Computed values

Y₄C₇ (space group P2₁/c), C-site P, 2a site at (0, 0, 0) by HSE06 -> (+/0) charge transition level above the VBM 0.32 eV, (+/0) charge transition level below the CBM 0.00 eV
LaPrMgPb (space group F-43m), neutral Mg vacancy, Mg-rich conditions by r2SCAN -> formation energy without structural relaxation 0.34 eV
PbₓMg₁₋ₓSe (x = 0.622) (space group Fm-3m), random solid solution by HSE06 -> theoretical band gap with SOC 1.24 eV
galena (PbS) by r2SCAN+rVV10 with HSE06 band edges -> p-type doping limit above the VBM -0.64 eV, depth of the n-type pinning level below EC -0.25 eV
Sr3YAl8 (space group R3m), Al migration by the interstitial mechanism, path: the easiest by r2SCAN on a learned potential's paths -> migration barrier 0.17 eV
bromellite (BeO), complex formed by O-site F and Be-site B by PBE0 (remark: B_Be–F_O(-4) can rearrange into a lower defect; B_Be–F_O(-4) may not be converged; B_Be–F_O can rearrange into a lower defect) -> pair binding energy (energy released on pairing) for (B(Be)-F(O))⁴⁻ formed from B(Be)³⁻ + F(O)⁻ 2.10 eV
Zr₂Pt₂GaSb (space group I-42d), Sb vacancy by DD-RSH-CAM -> (2−/3−) charge transition level above the VBM 1.16 eV, (2−/3−) charge transition level below the CBM 0.06 eV
Ru₂Sn₃ (102) surface (space group P-4c2), Sn termination above Sn and 2 Ru by r2SCAN -> work function φ 4.3 eV